crystal, symmetry, case, functional, remark, result
GeSe₂ glass, -, "one Ne atom, at one cell's bottleneck, centred 2.62 Å from the nearest atom of the undisturbed glass, closest contact Ne to Se 2.84 Å", r2SCAN on r2SCAN+rVV10 geometries, not checked against measurements; a learned potential made the glass, "activation energy of permeability (peak of the lowest-barrier path across the glass, gas-phase reference) 0.40 eV; diffusion energy barrier ΔE_diff (top of the easiest pathway through the glass, with the lowest-energy site as zero) 0.45 eV"
amorphous SiO₂ surface with OH at an areal density of 4.1 nm⁻², -, "Ta atom (in C6H18N3Ta; bonded to 3 N, and to 2 O of the surface) of the adsorbed product of the step O-H* + O-Ta(NMe2)4* → (O)2Ta(NMe2)3* + HNMe2 (earlier: Ta(NMe2)5 binds at O-H and loses NMe2 as HNMe2), coverage 0.69 per nm²", HSE06 ΔSCF on r2SCAN+rVV10 geometries, "its lab check passed, but had no case like this; one small patch, and a learned potential made the glass; the surface is metastable, as it has a lower form; its calibration, in a metal, may not carry over; the product may have lower forms; less sure for a transition metal in a compound", "Ta 4f7/2 core-level binding energy (CLBE, from the surface's pre-adsorption vacuum level, aligned to one measured peak) 30.53 eV"
gaseous P(SH)2, -, name: bis(sulfanyl)phosphorus, G0W0@ωB97X-D3(BJ)//ωB97X-D3(BJ), not checked against measurements, "binding energy of the occupied level numbered 1 from the HOMO, degenerate sets counted once 7.7 eV; binding energy of the occupied level numbered 2 from the HOMO, degenerate sets counted once 9.8 eV; binding energy of the occupied level numbered 3 from the HOMO, degenerate sets counted once 10.2 eV; binding energy of the occupied level numbered 4 from the HOMO, degenerate sets counted once 10.5 eV; binding energy of the occupied level numbered 5 from the HOMO, degenerate sets counted once 10.9 eV; binding energy of the occupied level numbered 6 from the HOMO, degenerate sets counted once 11.1 eV"
molybdenum (Mo), #229, "brittle cleavage along a (100) sheet of Bi solutes occupying Mo lattice sites, 2.52 Bi per nm² or 1 per 4 primitive cells of the plane, neutral cell, cut between atomic planes 1.58 Å apart", PBEsol on rescaled r2SCAN geometries, the same calculation in r2SCAN missed its lab check; may be of another magnetic state, "change in relaxed work of separation per Bi atom (bulk-to-surface segregation energy, negative if embrittling) -4.42 eV; relaxed (W_sep − W_sep,pure)/W_sep,pure -25.5 %"
bare Ir(111), -, "ordered monolayer of the alkyne C20H38 (R-C≡CH → RCC* + ½ H2, R = octadecyl), 3.93 molecules per nm², 1 per cell", rev-vdW-DF2, not checked against measurements; a thicker slab probably binds a little more strongly, "monolayer formation energy per molecule from the uncoated substrate and the vapor (negative values favorable) -3.21 eV; areal reaction energy ΔE/A (uncoated surface and gas as reference, ΔE < 0 favorable) -12.6 eV/nm²"
chlorine-on-oxygen substitutional defect in In₂O₃ (amorphous), -, -, DD-PBE0, a learned potential made the glass; not checked against measurements; the sites that gave a value needn't be typical, standard deviation σ of the site-resolved reaction energies for filling oxygen vacancies of charge +2 from ½Cl₂ to give defects of charge +1 with the Fermi level at the bottom of the conduction band 0.20 eV
amorphous indium-zinc oxide (1:3 In:Zn), -, "Zn atom (bonded to 4 O; 3.10 Å from the defect) at interstitial H (charge -1; as H on metal; nearest metals Zn at 1.5 Å, Zn at 1.8 Å, Zn at 2.1 Å, Zn at 2.7 Å and Zn at 3.1 Å)", r²SCAN, such values missed their lab check; a learned potential made the glass; usually not the lowest form at this charge, ⁶⁷Zn quadrupole coupling constant (C_Q) 14.0 MHz; quadrupole asymmetry parameter η 0.29
regular Si atom (as a self-trapping site) near the interface of HfO2/SiO2 on Si(001) (model 2), -, "0.5 Å into the amorphous HfO2 from interface 2, the first interface of SiO2 with HfO2, at a site bonded to 4 O", HISS, one site in one model; shallow levels aren't counted, q for all EF within the Si band gap 0.00 e
vacuum-separated HfO₂ (1̄11) slab containing 6 cation layers and constructed from the monoclinic structure (space group P21/c), -, "bare, doped with 2 Nd for Hf and 1 O vacancy per 44 Å² cell, dopants in the second cation layer", PBEsol on r2SCAN+rVV10 geometries, the same calculation in r2SCAN+rVV10 missed its lab check; includes a move of the O vacancy to the surface, E_seg relative to the middle of the film (negative means favorable) -0.439 eV per Nd
reactant complex of the gas-phase abstraction Ru(Me-amd)2(CO)2 + CH3 → Ru(CH3NC(CH3)NCH2)(Me-amd)(CO)2 + CH4, -, "doublet; Me-amd: N,N'-dimethylacetamidinate", ωB97X-D3(BJ), -, "S − ΣS(free reactants) at 298 K, 1 bar -97.4 J/(mol K); Hirshfeld charge of the first reactant fragment 0.00 e; Nα − Nβ on the first reactant fragment 0.03"
carbon (C), #227, "V_C at the core of an interstitial Frank partial dislocation, Burgers vector 1/3⟨111⟩, line along ⟨110⟩, fault plane (111), core structure: 5/7 ring, with every atom fourfold, one defect per 10.1 Å of line", r²SCAN, this method missed its lab check in Si, "defect–dislocation binding energy at midgap EF, q = 0 at the core and q = -1 in the bulk, positive for attraction 6.22 eV; segregation energy to the dislocation for charge state 0, sign chosen so that positive means attraction 6.60 eV; segregation energy to the dislocation for charge state -1, sign chosen so that positive means attraction 5.43 eV"
reactant complex of the gas-phase ligand exchange TiH(N(CH3)2)2Cl + SiH4 → TiH2(N(CH3)2)2 + SiH3Cl, -, singlet, ωB97X-D3(BJ), -, length of the Ti–Cl bond that is cleaved in the reaction 2.25 Å; Mayer bond order of the reaction's scissile Ti–Cl bond 0.97; length of the Si–H bond that is cleaved in the reaction 1.49 Å; Mayer bond order of the reaction's scissile Si–H bond 0.92; Ti-H bond distance (bond that forms during the reaction) 2.90 Å; MBO(Ti–H) for the bond formed during the reaction 0.04
aqueous Si–N cleavage of the SiF₃-NHSi(OH)₃ cluster model of SiN_x with water as the reactant and H₃PO₄ as the promoter, -, "3 further explicit waters, etchant at 1 mol/L, associative path", ωB97M-V/SMD//B3LYP-D4, this method missed its lab check, "G_rel of the reactant complex (RC) at 25 °C, with the infinitely separated reactants set to zero 16.8 kJ mol⁻¹; Gibbs free energy of the first transition state (Si-O bond formation) relative to the separated reactants at 25 °C 26.3 kJ mol⁻¹; ΔG of the first intermediate (adduct) vs. separated reactants at 25 °C 8.2 kJ mol⁻¹; Gibbs free energy of the second transition state (H transfer) relative to the separated reactants at 25 °C 25.9 kJ mol⁻¹; ΔG(separated reactants → adduct Int2) at 25 °C -11.4 kJ mol⁻¹; ΔG(TS3, Si–O formation) vs. separated reactants at 25 °C 3.0 kJ mol⁻¹"
amorphous In-Ga oxide (In:Ga = 1:2), -, "In atom (bonded to 5 O at 2.06 to 2.22 Å), defect-free, quenched sample 5", LAK on r2SCAN geometries, "such values missed their lab check, which had only other elements; a learned potential made the glass; the sign means little, as η is near 1", indium-115 quadrupolar coupling C_Q -132 MHz
"one S atom on free-standing monolayer h-BN with a four-vacancy pore of one removed N and its three neighbours, its 6 rim atoms exchanged for O", -, -, rev-vdW-DF2 on r2SCAN+rVV10 geometries, "r2SCAN+rVV10 missed the one such barrier measured; a lower path may be missing; the atom probably desorbs more easily than it passes; partly strain, at r2SCAN+rVV10's lattice constant", activation barrier for migration from the landing site through the 2D layer 0.91 eV
"HfI₄(ads) → HfI₃(ads) + I(ads) on HfSi(210) (Si termination, b < c < a setting)", -, -, optB88-vdW//rev-vdW-DF2, this method puts whole depositions too far uphill, "energy change of the surface reaction, each species adsorbed on its own 0.04 eV"